Cd4Hg2S3Se3 (space group #156) by PBEsol+D3(BJ) (remark: doubtful: it includes the strain energy of another functional's geometry) => energy of formation -0.40 eV/atom
Li2PtH4 (lithium platinum hydride) (space group #139) by r²SCAN => energy of formation -0.48 eV/atom